DFT results

Formula	Symmetry	System	Theory	Result
NaBi3S5	P-1	-	HSEsol	calculated band gap E_g 1.8 eV
YCoB4	Pbam	-	DFT-r2SCAN	highest magnetic moment on any atom 0.94 μ_B; J_s 0.00 T; Fermi-level spin polarization magnitude 0.00 %; min(E_non-FM) − E_FM -24 meV per magnetic atom
BaCaLa2O2F6	P4mm	-	PBEsol, at 300 K with vibrations	mean atomic volume at T = 300 K from the PBEsol functional with lattice vibrations 16.25 Å3/atom
LiSrB2	I4/mmm	(103) surface	r2SCAN+rVV10	electron work function 2.6 eV